An ultrathin sheet of I8 Mg1 Pb3 (No. 10) (2 ML) was studied in revPBE+D3(BJ), where its ionization energy equals 5.9 eV.
An ultrathin sheet of Ge1 Sb2 Te4 (No. 160) (1L) was studied in rev-vdW-DF2 (remark: doubtful), where its ionization energy equals 5.2 eV.
a Cd1 Hg1 Te2(11-20) slab (No. 160) (film thickness 9.4 Å) was studied in LDA, where its ionization energy equals 5.3 eV.
a Li1 Sc1 Te2(11-20) slab (No. 160) (film thickness 9.2 Å) was studied in PBE, where its ionization energy equals 4.7 eV.
a CuPt-ordered In2SbAs(11-20) slab (film thickness 4.4 Å) was studied in HSE06, where its ionization energy equals 5.3 eV.
Within HSEsol, a Pb4 S5 Sn1(100) slab (No. 139) (film thickness 8.5 Å) is found to have an ionization energy of 4.9 eV.
an O5 Ta1 V1(010) slab (No. 11) (film thickness 9.3 Å) was studied in PBEsol, where its ionization energy equals 6.4 eV.
Within r²SCAN, the (10-10) surface of Sn3STe2 (P-3m1) (7.5 Å film) is found to have an ionization energy of 5.1 eV.
Within PBE, an Al4 As3 P1(010) slab (No. 8) (film thickness 8.0 Å) is found to have an ionization energy of 5.5 eV.
The (100) surface of MgZn2Te3 (Imm2) (10.9 Å film) was studied in PBEsol, where its ionization energy equals 5.4 eV.
an As1 In2 P1(11-20) slab (No. 160) (film thickness 4.2 Å) was studied in PBEsol, where its ionization energy equals 5.3 eV.
Within WC, a rock-salt AgCl(001) slab (No. 225) (film thickness 5.4 Å) is found to have an ionization energy of 5.7 eV. In the lab, AgCl (Fm-3m) shows an ionisation energy of 6 eV (photoemission threshold).